Calculated properties

When ScHf₂TiC₄ in P2/m, #10 is calculated with PBEsol+DMFT, the largest long-lived d-shell local moment in the paramagnetic state is 0.058 μ_B, the maximum short-time (τ = 0) d-shell moment is 1.472 μ_B and the QP mass enhancement is 1.009.